Calculations on rhombohedral Hf2WAl3 intermetallic (space group R-3m) (+3% strain along [0001], no Poisson relaxation) with HSE yield a density of electronic states g(E) within roughly 0.2 eV on either side of the Fermi level of 0.468 states/eV per atom, a strain energy Es of 13.79 meV/atom and an applied uniaxial stress (σ > 0 for tension) of 8.068 GPa. Calculations on trigonal Sc2MnNi2Sn intermetallic (space group P-3m1) with AM05 yield a net magnetization of 0.62 μ_B/atom. Calculations on monoclinic Li3H3As2 (space group Pm) with r²SCAN yield a formation energy per atom of -0.34 eV/atom. With N12-SX, we obtain for monoclinic SnGeSe4 (space group C2/m) ((100) plane strained biaxially by +0.75%) a calculated minimum direct band gap of 1.079 eV. With DFT-LDA, we obtain for tetragonal magnesium scandium indium nitride (MgSc2InN) (space group P4/mmm) an atomic volume of 16.4 Å^3/atom. Calculations on orthorhombic Mn4GaAl intermetallic (space group Cmmm) ((001) plane strained biaxially by -1.2%) with GGA-PBEsol yield a softest optical mode frequency at q = 0 (negative if unstable) of 204.7 1/cm. Calculations on CdGa4As4S (space group R3m) with r²SCAN (remark: doubtful) yield a κL,c(300 K) of 9.112 W/(m·K). With r²SCAN+rVV10, we obtain for trigonal Pt7Ni2 intermetallic (space group P-31m) an atomic volume of 14.4 Å^3/atom. Calculations on monoclinic zirconium titanium oxide (ZrTi2O6) (space group Cm) (at 5 GPa) with r²SCAN (remark: without LO-TO splitting) yield an ω_max(Γ) of 826 1/cm. Calculations on PtCoO2 (space group R-3m) (+2.4% biaxial strain in the (0001) plane) with r²SCAN yield a softest optical mode frequency at q = 0 (negative if unstable) of 162.3 1/cm. Calculations on Fe2CoGe (space group P4/mmm) (+1% biaxial strain in the (100) plane, other dimensions held) with r²SCAN yield a softest optical mode frequency at q = 0 (negative if unstable) of 153.0 1/cm. With PET-OMat-S (machine-learned potential), we obtain for tetragonal Sc4SiGeS2 (space group I-4m2) a softest optical mode frequency at q = 0 (negative if unstable) of 114.1 1/cm. With r²SCAN, we obtain for FeSi-type AlPt (+3.6% strain along [111], no Poisson relaxation) a softest optical mode frequency at q = 0 (negative if unstable) of 86.24 1/cm. Calculations on triclinic potassium zinc fluoride (K3ZnF6) (space group P-1) ((001) plane strained biaxially by +3%) with HSE (remark: doubtful: a missing or small moment may come from starting with too little spin, or none) yield a density of electronic states g(E) within roughly 0.2 eV on either side of the Fermi level of 0.562 states/eV per atom. With PET-OMat-S (machine-learned potential), we obtain for kesterite ZnCu2GeTe4 a softest optical mode frequency at q = 0 (negative if unstable) of 52.98 1/cm. With GGA-PBEsol, we obtain for wurtzite MgSe (space group P63mc) (-4.5% biaxial strain in the (10-10) plane) a calculated minimum direct band gap of 2.430 eV. In experiments on unstrained MgSe (zinc blende, F-43m), the band gap is 4.05 eV (300 K). Calculations on orthorhombic calcium indium oxide (CaIn2O4) (space group Cmcm) ((100) plane strained biaxially by +1.5%) with SevenNet-l3i5+D3(BJ) (machine-learned potential) yield a strain energy Es of 5.049 meV/atom and a mean biaxial stress (tension positive) of 4.135 GPa. Calculations on tetragonal Mg4AuCu intermetallic (space group I422) with PET-MAD-S 1.6 (machine-learned potential) yield a softest optical mode frequency at q = 0 (negative if unstable) of 105.5 1/cm. With PBE0-1/3, we obtain for rhombohedral Li4KNBr2 (space group R-3m) a stiffness matrix element C33 of 67.94 GPa, a stiffness matrix element C44 of 22.53 GPa, a ν_VRH of 0.267, an aggregate compressional wave velocity VP of 4.431 km s⁻¹, a shear sound speed (polycrystalline) of 2.499 km s⁻¹ and an elastic Debye temperature θD of 315.4 K. With r²SCAN, we obtain for monoclinic mercury thallium lead bromide (HgTl2PbBr4) (space group C2/m) (under biaxial strain of -2.25% in the (010) plane, other dimensions fixed) a calculated band gap of 2.06 eV. Calculations on hexagonal AuCu intermetallic (space group P-6m2) with PET-OMAD-S (machine-learned potential) yield a formation energy per atom of 0.02 eV/atom. Measurements on AuCu (phase not stated) find a formation enthalpy of -4.46 kcal/mol (298.15 K). Calculations on ScSb2Se3SBr (space group Cm) with optB88-vdW (remark: doubtful: it includes the strain energy of another functional's geometry) yield an energy relative to the composition-weighted average of ScSb2S4Br and ScSb2Se4Br in their C2/m forms of -6.707 meV/atom. Calculations on trigonal tantalum hafnium vanadium carbide (TaHf4VC3) (space group P3m1) with HSE yield a calculated band gap of 0.00 eV. Calculations on tetragonal lanthanum nickel phosphide (La2NiP2) (space group I4/mmm) ((100) plane strained biaxially by +3%) with HSE yield a density of electronic states g(E) within roughly 0.2 eV on either side of the Fermi level of 0.137 states/eV per atom, a strain energy Es of 17.74 meV/atom and a mean biaxial stress (tension positive) of 3.696 GPa. With HSE, we obtain for rhombohedral Sc2Co3Ga intermetallic (space group R-3m) (at 5 GPa) a softest optical mode frequency at q = 0 (negative if unstable) of 103.5 1/cm. Calculations on tetragonal titanium aluminum silicide (TiAl2Si) (space group I4/mmm) (lattice fixed to that of ZrAl2Si) with r²SCAN yield a room-temperature resistivity of 44.3 micro-ohm cm. With r²SCAN, we obtain for monoclinic calcium beryllium selenide (CaBeSe2) (space group Cm) a formation energy per atom of -1.42 eV/atom. Calculations on monoclinic Li3BrICl (space group Cc) ((100) plane strained biaxially by +1.5%) with PET-OMAD-S (machine-learned potential) yield an atomic volume of 25.5 Å^3/atom. With r²SCAN+D3(BJ)-ATM, we obtain for TiSn3O8 (space group C222) an atomic volume of 13.0 Å^3/atom. Calculations on trigonal Ga3InP3Sb (space group P3m1) with HSE yield a calculated minimum direct band gap of 0.307 eV and a direction-averaged hole mass mh (harmonic mean) of 0.190 m_0. Calculations on Ti2CoAl3 (space group R-3m) with SevenNet-0 (machine-learned potential) (remark: without LO-TO splitting) yield an ω_max(Γ) of 509 1/cm. With PBEsol+DMFT, we obtain for tetragonal HfRhPtGa intermetallic (space group I-4m2) a calculated band gap of 0.00 eV.